barium palladium sulfide (BaPdS₂) (Cmcm, #63), carriers: electrons / a thermal average over PBEsol's bands (fitted to HSE06's) / electrons' conductivity mass on HSE06's bands 0.545 mₑ
PbCl2-type barium bromide chloride (Pnma, #62) / a thermal average over PBEsol's bands (fitted to HSE06's) / electrons' conductivity mass on HSE06's bands 0.632 mₑ